Compound & Space group & Case & Functional & Remark & Result \\
\hline
intermetallic MnRh$_4$AuGa$_2$ & P4/mmm, #123 & gold-197 Mössbauer spectra & r2SCAN & - & Mössbauer quadrupole splitting of gold -0.23 mm/s; main component V$_{zz}$ of the EFG tensor at Au -2.18 ×10²¹ V/m²; gold electric field gradient (EFG) asymmetry parameter 0.00 \\
Heusler Co$_2$FeGe & - & - & PBEsol & - & bulk resistivity at room temperature 7.5 μΩ cm \\
BaAgBiTe3 & P21/m & holes & r²SCAN + SOC & The undoped crystal's own electrons and holes change the coefficient by 10 μV/K or more up to 10¹⁸ per cm³ at 300 K, up to 10¹⁹ at 600 K and up to 10²⁰ at 900 K, and the second set's often at heavier doping and lower temperature too. Those values, of which some even have their sign reversed, hang on the gap, and on giving electrons and holes the same relaxation time. r2SCAN usually makes a gap too narrow. HSE06 gives these bands a gap of 0.54 eV & thermoelectric power at 600 K and a carrier density of 1e+21 cm⁻³ 28 uV/K \\
Sr$_2$Nb$_5$O$_9$ (strontium niobium oxide) & P4/mmm, #123 & O vacancy migration, path: the easiest & r²SCAN on a learned potential's paths & - & activation energy for migration 1.21 eV \\
Tl$_2$Fe$_3$S$_4$ (thallium iron sulfide) & Ibam, #72 & (1 0 1) face, terminated by S over S, from the bulk band edges & HSE06 & - & surface electron affinity 3.41 eV \\
P-4m2 AlInP2(100) [zincblende (110)] on Ima2 Sr2In2O5(100) & - & - & r²SCAN+rVV10 & - & ideal work of separation 2.04 J m⁻²; interface dipole Δ 3.21 eV \\
Zr$_2$Rh$_4$Ir$_2$B (zirconium rhodium iridium boride) & I4/mmm, #139 & - & r2SCAN & - & main component V$_{zz}$ of the EFG tensor at Rh -1.99 ×10²¹ V/m² \\
Cu2 Ga2 Se3 Te1 & C2, #5 & - & r2SCAN & - & Cu RMS displacement per axis at 0 K 0.053 Å; Ga RMS displacement per axis at 0 K 0.044 Å; Te RMS displacement per axis at 0 K 0.038 Å; Se RMS displacement per axis at 0 K 0.042 Å \\
SrFeN$_2$ (strontium iron nitride) & P2$_1$/c, #14 & - & r2SCAN & - & minimum iron–nitrogen bond distance d$_{min}$ 1.78 Å; minimum strontium–nitrogen bond distance d$_{min}$ 2.55 Å \\
rhombohedral lanthanum aluminate & - & Sr-N pair (Sr$_{\mathrm{La}}$–N$_{\mathrm{O}}$) & HSE06 & N_O–Sr_La(+6) may not be converged & E$_b$ (energy cost of separating the pair) for Fermi level at the valence band maximum 1.28 eV \\
Mn1 N2 Ra1 & Cmce & - & r²SCAN + SOC & - & magnetocrystalline anisotropy energy per unit volume 0.13 MJ/m³; magneto-crystalline anisotropy energy E$_{MCA}$ 0.056 meV per magnetic atom \\
Ni15PdAl4 & P4/mmm & - & r²SCAN + SOC & - & μ$_{orb}$ of Pd (spins ∥ c) 0.029 μB \\
TiNiIr & P63/mmc & 193Ir Mössbauer spectrum & r2SCAN & - & Mössbauer quadrupole splitting of iridium -3.43 mm/s; main component V$_{zz}$ of the EFG tensor at Ir -22.2 ×10²¹ V/m²; iridium electric field gradient (EFG) asymmetry parameter 0.00 \\
BaCoSb$_2$ (barium cobalt antimonide) & Cmcm, #63 & - & r²SCAN + SOC & - & m$_L$(Co) with the spin axis along [−0.03 0.05 1] 0.128 μB; m$_L$(Co) with the spin axis along [1 0.04 0] 0.103 μB \\
S2 Sb2 Te1 & R3m, #160 & - & r²SCAN + SOC & The undoped crystal's own electrons and holes change the coefficient by 10 μV/K or more up to 10¹⁸ per cm³ at 600 K and up to 10¹⁹ at 900 K, and the second set's often at heavier doping and lower temperature too. Those values hang on the gap, and on giving electrons and holes the same relaxation time. r2SCAN usually makes a gap too narrow. HSE06 gives these bands a gap of 0.70 eV & thermopower S (undoped, a direction, 600 K) -3 uV/K; thermopower S (undoped, a direction, 900 K) 1 uV/K \\
NaGaCl$_4$ (sodium tetrachlorogallate) & P2$_1$2$_1$2$_1$, #19 & hole-type charge carriers & r²SCAN + SOC & The holes are so heavy that they may hop rather than move in bands, which the calculation assumes & (S²σ/τ)_max at T = 900 K 7.8 ×10¹⁰ W/(m K² s) \\
intermetallic YCo$_4$ & I4/mmm, #139 & - & r²SCAN + SOC & - & μ$_{orb}$ of Y (spins ∥ c) -0.011 μB; orbital moment per Y atom (M ∥ a) -0.016 μB \\
AuScTe$_2$ (gold scandium telluride) & Amm2, #38 & - & r²SCAN+rVV10 & - & main component V$_{zz}$ of the EFG tensor at Au 3.02 ×10²¹ V/m²; gold electric field gradient (EFG) asymmetry parameter 0.84; magnitude of e²qQ/h at the Au site 40.0 MHz; maximum gold nuclear quadrupole resonance (NQR) frequency 22.2 MHz \\
BaIrN (barium iridium nitride) & P4$_2$/mmc, #131 & - & r2SCAN & - & magnitude of e²qQ/h at the Ir site 1106 MHz; maximum iridium nuclear quadrupole resonance (NQR) frequency 554 MHz \\
intermetallic HfTiAgAu & P4mm, #99 & - & r2SCAN & - & magnitude of e²qQ/h at the Au site 247 MHz; maximum gold nuclear quadrupole resonance (NQR) frequency 123 MHz \\
WO$_3$(001) (P4/nmm) on Bi$_2$Te$_3$(0001) (R$\bar{3}$m) & - & - & r²SCAN+rVV10 & - & interface dipole Δ 1.02 eV \\
B1 Ir2 Sc1 Si1 & I4mm, #107 & iridium-193 Mössbauer spectra & r2SCAN & - & Mössbauer quadrupole splitting of iridium 1.83 mm/s; main component V$_{zz}$ of the EFG tensor at Ir 11.5 ×10²¹ V/m²; iridium electric field gradient (EFG) asymmetry parameter 0.47 \\
Cu$_2$O(110) (Pn$\bar{3}$m) on Cu$_2$CdSnTe$_4$(001) (I$\bar{4}$2m) & - & - & r²SCAN+rVV10 & - & ideal work of separation 0.95 J m⁻²; interface dipole Δ 0.30 eV \\
Wadsley–Roth Nb$_9$O$_{21}$(PO$_4$) & I$\bar{4}$, #82 & W-on-Nb substitution, under growth conditions most conducive to the defect, on the 2a site at (0, 0, 0) & r²SCAN with HSE06 band edges & By its imaginary polar vibration the perfect crystal would distort at 0 K, and these numbers are for the undistorted form & formation energy ΔE$_f$ with the Fermi level at the center of the bandgap -1.39 eV \\